DFT results

ZrSnS3Se (No. 156), Sb_Sn center (site 1 of 2), substituted fraction x = 1/6
functional: r2SCAN+D3(BJ)
substitution energy: 1.14 eV